formula	system	theory	remark	result
step c-[CH<sub>2</sub>CH<sub>2</sub>CHCHCH](ad) → CpH(ad) + H(ad) on the (111) facet of Ir	-	rev-vdW-DF2	not checked against measurements	reaction energy (each species adsorbed separately) -0.51 eV
*CH<sub>3</sub>N(CH<sub>3</sub>)CHO → *CH<sub>3</sub>N(CH)CH<sub>3</sub> + *O over Cu(111)	-	rev-vdW-DF2	not checked against measurements	reaction energy (each species adsorbed separately) 1.34 eV
the reaction Mo(OH)* + H* → Mo* + H2O* on Mo(110)	-	r2SCAN+rVV10//rev-vdW-DF2	this method puts whole depositions too far uphill	reaction energy (each species adsorbed separately) 1.14 eV
amorphous Al2O3 with 7.2 OH per nm²	reaction O-H* + MoCl5 → O-MoCl4* + HCl at a full inhibitor layer of pyrrole (bound by pyrrole + OH* → C4H4N* + H2O; 2.7 per nm²), 1.11 nm² cell	HSE06-D3(BJ)//r2SCAN+rVV10	not checked against measurements; one patch of a glass that a learned potential made; the separated products may be too high; the slab has a lower form	reaction energy (from the separated reactants to the separated products) -0.71 eV